Computed values

U2CaSr3N6 (C2/m); r2SCAN; electron effective mass: 0.70 m_e